[r²SCAN] Mo1 Se4 Sr1 (I4_1/amd): orientationally averaged effective hole mass (harmonic average) = 1.529 m₀
[r²SCAN] ThCuNO (P4/nmm): orientationally averaged effective hole mass (harmonic average) = 0.516 m₀, median energy of optical excitations = 5.162 eV
[r²SCAN] Al1 In1 Mg1 O6 Pb1 (R3) (remark: doubtful): orientationally averaged effective hole mass (harmonic average) = 2.063 m₀
[r²SCAN] Al3GaSe6 (Cm), +3% biaxial strain in the (001) plane: orientationally averaged effective hole mass (harmonic average) = 0.621 m₀, E_strained − E_unstrained = 9.692 meV atom⁻¹, mean in-plane stress (negative in compression) = 1.829 GPa
[r²SCAN] Cu2CdSiSe2Te2 (C2), -2% uniaxial strain along [001]: orientationally averaged effective hole mass (harmonic average) = 0.239 m₀, E_strained − E_unstrained = 1.407 meV atom⁻¹, uniaxial stress (+ tensile, − compressive) = -0.841 GPa
[TASK] Br3 Cs1 In1 (R-3): orientationally averaged effective hole mass (harmonic average) = 0.592 m₀
[r²SCAN] Be1 Cd7 S6 Se2 (P3m1): orientationally averaged effective hole mass (harmonic average) = 0.474 m₀
[PBEsol] Li5PS4Cl2 (Amm2), -4.5% uniaxial strain along [010], other dimensions held: orientationally averaged effective hole mass (harmonic average) = 1.081 m₀, E_strained − E_unstrained = 6.962 meV atom⁻¹, uniaxial stress (+ tensile, − compressive) = -2.616 GPa